{"compound": "LuAuSi", "space_group": "P-6m2", "system": "+1.5% uniaxial strain along [0001]", "method": "vdW-DF-cx", "density of states within about 0.2 eV of the Fermi energy [states/eV per atom]": 0.302}
{"compound": "TiCu₂Al", "space_group": "No. 194", "method": "revTPSS", "density of states within about 0.2 eV of the Fermi energy [states/eV per atom]": 0.427}
{"compound": "MoTiCSi", "space_group": "No. 160", "method": "PBEsol", "density of states within about 0.2 eV of the Fermi energy [states/eV per atom]": 0.784, "mean carrier speed at the Fermi energy [10⁵ m/s]": 3.515}
{"compound": "LiNi₂Al", "space_group": "No. 123", "system": "with the lattice vectors of MgNi₂Al", "method": "r2SCAN", "density of states within about 0.2 eV of the Fermi energy [states/eV per atom]": 0.453, "mean carrier speed at the Fermi energy [10⁵ m/s]": 4.911}